Calculated properties

1. Ag6InGa8 (R-3), neutral Ga-on-Ag antisite, 30-atom cell: r2SCAN+rVV10 average DOS within approximately ±0.4 eV of the Fermi level 0.277 states/eV per atom
2. Co₂PtNi₈ (C2/m): BEEF-vdW average DOS within approximately ±0.4 eV of the Fermi level 1.279 states/eV per atom, spin polarization ratio near the Fermi energy -66.07 %, highest spin moment of any atom 1.768 μ_B
3. A15 Ta₃Sn: DFT-HSE06 average DOS within approximately ±0.4 eV of the Fermi level 0.810 states/eV per atom
4. Sc4AuSeS2 (P2/m), neutral Sc vacancy (next to 1 Au, 3 S and 2 Se), 32-atom cell: DFT-r2SCAN average DOS within approximately ±0.4 eV of the Fermi level 0.540 states/eV per atom
5. Ru2CoNi2Al3 (R3m): N12 average DOS within approximately ±0.4 eV of the Fermi level 0.799 states/eV per atom, spin polarization ratio near the Fermi energy -36.64 %, highest spin moment of any atom 1.539 μ_B
6. ScCu₅Ga₇ (Cm), aluminum substitutional on gallium (Al(Ga)) (next to 4 Cu, 9 Ga and 1 Sc), site fraction 1/14: DFT-PBEsol average DOS within approximately ±0.4 eV of the Fermi level 0.266 states/eV per atom
7. AgCuO₂ (P6₃/mmc), zinc substitutional on copper (Zn(Cu)), site fraction 1/8: WC (remark: doubtful: the run may have ended in a false, metastable or unconverged electronic or spin state) average DOS within approximately ±0.4 eV of the Fermi level 0.785 states/eV per atom, spin polarization ratio near the Fermi energy 0.41 %, net spin magnetisation per cell 0.351 μ_B, highest spin moment of any atom 0.052 μ_B
8. Y₂PdAg (P4/mmm), neutral vacant yttrium site (Va(Y)), calculated in a cell of 32 atoms: r2SCAN+SOC average DOS within approximately ±0.4 eV of the Fermi level 0.676 states/eV per atom
9. Y₈SbTe₄Se₃ (R3̄m), neutral vacant yttrium site (Va(Y)) (next to 3 Se and 3 Te), calculated in a cell of 32 atoms: rev-vdW-DF2 average DOS within approximately ±0.4 eV of the Fermi level 0.445 states/eV per atom
10. Hf₆O (R3̄), zirconium substitutional on hafnium (Zr(Hf)), site fraction 1/24: r2SCAN+SOC average DOS within approximately ±0.4 eV of the Fermi level 0.521 states/eV per atom
11. NbPd₃Zn₂ (P4/mmm): DFT-r2SCAN average DOS within approximately ±0.4 eV of the Fermi level 0.400 states/eV per atom
12. Zr5BSn3 (P63/mcm), neutral Sn vacancy, 36-atom cell: WC average DOS within approximately ±0.4 eV of the Fermi level 0.685 states/eV per atom